Simulation summary

[r2SCAN] Pt4YSr2Ge3 (P-4m2, #115): NN Pt–Ge separation = 2.47 Å, NN Y–Pt separation = 2.79 Å, NN Sr–Pt separation = 3.34 Å
[r2SCAN] AlPd6Ba2B (R-3m, #166): NN Pd–B separation = 2.15 Å, NN Pd–Al separation = 2.60 Å, NN Ba–Pd separation = 3.19 Å
[r2SCAN] RuRh2Pt3 (P21/m): NN Rh–Pt separation = 2.67 Å, shortest Rh–Rh bond length = 2.67 Å, NN Ru–Rh separation = 2.67 Å, NN Ru–Pt separation = 2.70 Å
[r2SCAN] PuMn2Na3S6 (C2/m, #12): NN Mn–S separation = 2.48 Å, NN Pu–S separation = 2.66 Å, NN Na–S separation = 2.76 Å
[r2SCAN] Cu3Pd4Ni (P4/mmm, #123): NN Ni–Pd separation = 2.58 Å, NN Pd–Cu separation = 2.58 Å
[r2SCAN] GaCo4V3 (P4/mmm, #123): NN V–Co separation = 2.48 Å, NN Co–Ga separation = 2.50 Å
[r2SCAN] BaPbC2O6 (C2/c, #15): NN C–O separation = 1.28 Å, NN Pb–O separation = 2.58 Å, NN Ba–O separation = 2.79 Å
[r2SCAN] Ca6VN5 (P63/mcm): NN V–N separation = 1.80 Å, NN Ca–N separation = 2.40 Å
[r2SCAN] Rh4La2LiAs3 (P-4m2, #115): NN Rh–As separation = 2.42 Å, NN Li–Rh separation = 2.51 Å, NN La–Rh separation = 3.15 Å
[r2SCAN] Ho5Si3C (P63/mcm, #193): NN Ho–C separation = 2.45 Å, NN Ho–Si separation = 2.98 Å
[r2SCAN+U] Mn4HgCl8 (C2/m, #12): NN Mn–Cl separation = 2.53 Å, shortest Hg–Hg bond length = 3.73 Å
[r2SCAN+U+rVV10] NH4MnCl3 (P21/c, #14): NN N–H separation = 1.02 Å, NN H–Cl separation = 2.29 Å, NN Mn–Cl separation = 2.52 Å